Sr2ScNbO6 (Amm2), (010) plane strained biaxially by -1.5%
functional: MACE-MPA-0 (machine-learned potential)
volume per atom: 14 Å^3/atom

InGa4AlSb6 (Cm), (001) plane strained biaxially by -1.5%
functional: PET-OMat-S (machine-learned potential)
volume per atom: 31 Å^3/atom

Pt2Bi (P4/nmm), (100) plane strained biaxially by -1%
functional: PBE
volume per atom: 20 Å^3/atom

MoNbCN (P4/mmm)
functional: r2SCAN
volume per atom: 11 Å^3/atom